Computed values

According to PBE0-D3(BJ)//ωB97X-D3(BJ), the gas-phase dissociative ionization e⁻ + RhCp(cod) → RhCp⁺ + cod + 2 e⁻ (cod: 1,5-cyclooctadiene) (remark: not checked against measurements) has a thermochemical threshold energy at 0 K of 10.16 eV. According to r2SCAN-D4//ωB97X-D3(BJ), the gas-phase dissociative electron attachment e⁻ + MgCl(NCO) → Mg(NCO) + Cl⁻ (remark: not checked against measurements) has a thermochemical threshold energy at 0 K of 1.13 eV. According to B2GP-PLYP-D3(BJ)//ωB97X-D3(BJ), the gas-phase dissociative ionization e⁻ + BCl3(OMe2) → BCl3 + Me2O⁺ + 2 e⁻ (remark: not checked against measurements) has a thermochemical threshold energy at 0 K of 10.34 eV. According to CCSD(T)//ωB97X-D3(BJ), electron-impact dissociative attachment of RuO2H gas forming Ru(O)H and O⁻ (remark: not checked against measurements; some of this molecule's thresholds have a large triples correction) has a thermochemical threshold energy at 0 K of 4.02 eV. According to ωB97M-V//ωB97X-D3(BJ), the gas-phase DEA reaction Si2H3 + e⁻ → SiHSiH⁻ + H (parent molecule: disilenyl radical) (remark: not checked against measurements) has a thermochemical threshold energy at 0 K of 1.29 eV. According to ωB97M-V//ωB97X-D3(BJ), the gas-phase DEA reaction PtBr(CO)2 + e⁻ → Pt(CO)2⁻ + Br (remark: not checked against measurements) has a thermochemical threshold energy at 0 K of 0.78 eV. According to PBE0-D3(BJ)//ωB97X-D3(BJ), I-atom loss on electron ionization of gaseous POI (products: PO⁺ + I + 2 e⁻) (remark: not checked against measurements) has a thermochemical threshold energy at 0 K of 11.04 eV. At the ωB97M-V//ωB97X-D3(BJ) level, the gas-phase DEA reaction Si2H4 + e⁻ → Si2H3⁻ + H (parent molecule: disilene) (remark: not checked against measurements) shows a thermochemical threshold energy at 0 K of 1.19 eV. At the ωB97M-V//ωB97X-D3(BJ) level, the gas-phase ion-pair formation e⁻ + Fe(O2CH) → Fe⁺ + O2CH⁻ + e⁻ (remark: not checked against measurements; a ground state's spin is unsure) shows a thermochemical threshold energy at 0 K of 8.17 eV. At the r2SCAN-D4//ωB97X-D3(BJ) level, dissociative electron attachment to gas-phase SiF3(SH) forming SH⁻ and SiF3 (remark: not checked against measurements) shows a thermochemical threshold energy at 0 K of 1.77 eV. At the PBE0-D3(BJ)//ωB97X-D3(BJ) level, the gas-phase dissociative ionization e⁻ + Zr(CH2Ph)Cl3 → Zr(CH2Ph)Cl2⁺ (rearranged) + Cl + 2 e⁻ (remark: not checked against measurements) shows a thermochemical threshold energy at 0 K of 10.63 eV. At the B2GP-PLYP-D3(BJ)//ωB97X-D3(BJ) level, the gas-phase dissociative electron attachment e⁻ + MoO2(acac) → MoO(acac) + O⁻ (acac: acetylacetonato) (remark: not checked against measurements; a ground state's spin is unsure) shows a thermochemical threshold energy at 0 K of 5.31 eV. According to r2SCAN-D4//ωB97X-D3(BJ), the gas-phase ion-pair formation e⁻ + TaCl4(OEt) → TaCl4⁻ + OEt⁺ (rearranged) + e⁻ (remark: not checked against measurements; a ground state's spin is unsure) has a thermochemical threshold energy at 0 K of 8.77 eV. At the B2GP-PLYP-D3(BJ)//ωB97X-D3(BJ) level, the gas-phase ion-pair formation e⁻ + WCp(CO)(NO) → WCp(NO)⁻ + CO⁺ + e⁻ (remark: not checked against measurements; a ground state's spin is unsure; spin-contaminated) shows a thermochemical threshold energy at 0 K of 15.79 eV. At the B2GP-PLYP-D3(BJ)//ωB97X-D3(BJ) level, the gas-phase DEA reaction SiCl2I + e⁻ → SiClI⁻ + Cl (remark: not checked against measurements) shows a thermochemical threshold energy at 0 K of 1.42 eV. At the r2SCAN-D4//ωB97X-D3(BJ) level, the gas-phase dissociative electron attachment e⁻ + B(OH)3 → B(OH)2 + OH⁻ (remark: not checked against measurements) shows a thermochemical threshold energy at 0 K of 4.41 eV. According to r2SCAN-D4//ωB97X-D3(BJ), the gas-phase dissociative electron attachment e⁻ + SiH3(OEt) → SiH2(OEt) + H⁻ (remark: not checked against measurements) has a thermochemical threshold energy at 0 K of 3.04 eV. According to PBE0-D3(BJ)//ωB97X-D3(BJ), the gas-phase ion-pair dissociation e⁻ + AlCl3(OH2) → AlCl2(OH2)⁺ + Cl⁻ + e⁻ (remark: not checked against measurements) has a thermochemical threshold energy at 0 K of 7.99 eV. At the ωB97M-V//ωB97X-D3(BJ) level, electron-impact dissociative attachment of SiHBr2I gas forming SiBr2I and H⁻ (remark: not checked against measurements) shows a thermochemical threshold energy at 0 K of 2.92 eV. According to ωB97M-V//ωB97X-D3(BJ), the gas-phase ion-pair formation e⁻ + HfCpCl → HfCl⁺ + Cp⁻ + e⁻ (remark: not checked against measurements; a ground state's spin is unsure; spin-contaminated) has a thermochemical threshold energy at 0 K of 9.83 eV. At the ωB97M-V//ωB97X-D3(BJ) level, the gas-phase dissociative electron attachment e⁻ + ZnMe(SH) → Zn(SH) + CH3⁻ (remark: not checked against measurements) shows a thermochemical threshold energy at 0 K of 3.11 eV. According to r2SCAN-D4//ωB97X-D3(BJ), the gas-phase dissociative ionization e⁻ + Se(OH)(OEt) → Se(OEt) + OH⁺ + 2 e⁻ (remark: not checked against measurements) has a thermochemical threshold energy at 0 K of 15.77 eV. According to ωB97M-V//ωB97X-D3(BJ), H⁺ fragment ion production via e⁻ + CH2(SiH3)2 → SiH3CH2SiH2 + H⁺ + 2e⁻ in the gas phase (parent molecule: 1,3-disilapropane) (remark: not checked against measurements) has a thermochemical threshold energy at 0 K of 17.38 eV. At the ωB97M-V//ωB97X-D3(BJ) level, the gas-phase ion-pair formation e⁻ + TaCl5(NHMe2) → TaCl4(NHMe2)⁺ + Cl⁻ + e⁻ (remark: not checked against measurements) shows a thermochemical threshold energy at 0 K of 6.69 eV.